First-principles data

* h-BN (P63/mmc), Mg on B's site next to Mg on B's site, at the measured lattice, charge -1, spin 1/2, about C1 symmetry, nucleus: B with 3 N at 1.38 to 1.46 Å, 1.38 Å from the atom with the most spin: HSE06 hybrid DFT (remark: this charge is never the stable one) quadrupole coupling eQVzz/h of ¹¹B 3.61 MHz, field-gradient asymmetry η 0.23, net spin on the atom (in its Voronoi cell) -0.005 electrons, net s spin on the atom (in its PAW sphere) -0.006 electrons, net p spin on the atom (in its PAW sphere) -0.019 electrons